Calculated properties

Calculations on tetragonal TiNb$_{4}$Ru$_{5}$ (space group P4/mmm) (shear strain of +3.6% between the [001] and [100] directions) with LDA yield a DOS within ~0.2 eV of E$_{F}$ of 0.978 states/eV per atom, an E$_{strained}$ − E$_{unstrained}$ of 3.966 meV/atom and a τ of 2.468 GPa.
With PBEsol, we obtain for TiTaMo6 (space group P4/mmm) (at 6 GPa) a DOS within ~0.2 eV of E$_{F}$ of 0.572 states/eV per atom.
With PBEsol, we obtain for rhombohedral RuCo$_{3}$Si$_{8}$ (space group R$\bar{3}$m) (+2.4% (0001) biaxial strain, out-of-plane dimension fixed) a theoretical bandgap energy of 0.00 eV.
Calculations on CrB-type CuZr with PBE yield a DOS within ~0.2 eV of E$_{F}$ of 0.922 states/eV per atom.
With LAK, we obtain for orthorhombic MoSnS$_{4}$ (space group Cmmm) (at 2 GPa) a DOS within ~0.2 eV of E$_{F}$ of 0.418 states/eV per atom.
With optB88-vdW, we obtain for HfTiS4 (space group P-3m1) (+1.2% uniaxial strain along [0001]) a mean atomic volume of 21.1 Å³ per atom.
Calculations on rhombohedral InGa$_{2}$AlO$_{6}$ (space group R3) with MACE-MPA-0 (machine-learned potential) yield a K$_{0}$ of 186 GPa.
Calculations on orthorhombic YCr$_{5}$Fe$_{7}$ (space group Imm2) (biaxially strained by +2% in the (001) plane) with PBEsol yield a lattice parameter a of 4.748 Å, a cell length b of 8.269 Å, a c-axis lattice parameter of 8.057 Å, a density of 7.767 g/cm3, a mean nearest-neighbour (NN) spacing of 2.335 Å and a shortest Cr–X distance (X in the first shell) of 2.151 Å.
With PBE, we obtain for tetragonal Hf$_{2}$Co$_{3}$Pt$_{3}$B$_{2}$ (space group P4mm) (keeping the Hf$_{2}$Rh$_{3}$Pt$_{3}$B$_{2}$ lattice) a net magnetization of 0.03 μ_B/atom.
Calculations on trigonal CdHgZnS$_{3}$ (space group P3m1) (shear strain of +4.5% between the [1$\bar{1}$00] and [11$\bar{2}$0] directions) with HSE06@PBE yield a theoretical minimum direct band gap of 1.432 eV.
With r2SCAN, we obtain for rhombohedral FeCoSi$_{4}$ (space group R$\bar{3}$m) (at 5 GPa) a DOS within ~0.2 eV of E$_{F}$ of 0.541 states/eV per atom.
Calculations on tetragonal Pb$_{2}$ZrTaO$_{6}$ (space group P4/mmm) with PBEsol yield a mean atomic volume of 13.7 Å³ per atom.
Calculations on tetragonal TiSiO$_{4}$ (space group I4$_{1}$md) with rigid-ion Morse (force field) (remark: without LO-TO splitting) yield a highest Γ-point phonon frequency of 983 1/cm.
Calculations on B2 CoAl with WC yield a DOS within ~0.2 eV of E$_{F}$ of 0.402 states/eV per atom.
With PBEsol, we obtain for orthorhombic CdSTe$_{4}$ (space group Pmn2$_{1}$) (remark: without LO-TO splitting) a highest Γ-point phonon frequency of 266 1/cm.
Calculations on tetragonal SnSi$_{4}$C$_{5}$ (space group I$\bar{4}$m2) (biaxially strained by +0.75% in the (001) plane) with MACE-MPA-0 (machine-learned potential) yield an E$_{strained}$ − E$_{unstrained}$ of 1.203 meV/atom and an avg. in-plane stress (+ = tension) of 2.201 GPa.
Calculations on trigonal In$_{3}$ScN$_{4}$ (space group P3m1) with PBEsol (remark: without LO-TO splitting) yield a highest Γ-point phonon frequency of 615 1/cm.
Calculations on trigonal TiZr$_{2}$O$_{6}$ (space group P$\bar{3}$m1) with r2SCAN yield a mean atomic volume of 10.4 Å³ per atom.
With r2SCAN, we obtain for GeSn2N4 (space group P21/m) (+1.5% uniaxial strain along [001]) (remark: doubtful) a hole effective mass m$_{h}$* harmonically averaged over directions of 4.442 mₑ.
Calculations on orthorhombic SnSi$_{2}$CGe$_{2}$ (space group Imm2) (biaxially strained by +2.4% in the (100) plane) with MACE-MPA-0 (machine-learned potential) yield a mean atomic volume of 20.1 Å³ per atom.
With PBEsol, we obtain for Ta2WCo9 (space group R3m) a lattice parameter a of 5.069 Å, a c-axis lattice parameter of 18.42 Å, a density of 13.08 g/cm3, a mean nearest-neighbour (NN) spacing of 2.451 Å, a shortest Ta–X distance (X in the first shell) of 2.535 Å and a longest Ta–neighbour distance in the first coordination sphere of 2.584 Å.
Calculations on monoclinic Al$_{7}$P$_{3}$As$_{4}$ (space group C2) with PBE (remark: doubtful) yield an electron band mass of 0.32 mₑ.
With LDA, we obtain for rhombohedral Sc$_{4}$InN$_{5}$ (space group R$\bar{3}$m) (remark: doubtful: it includes the strain energy of another functional's geometry) an E$_{f}$ of -1.84 eV/atom.
With PET-MAD-S 1.6 (machine-learned potential), we obtain for orthorhombic SiGe (space group Pmna) (-3% (001) biaxial strain, out-of-plane dimension fixed) a lowest zone-centre optic mode frequency (negative when imaginary) of 77.52 1/cm.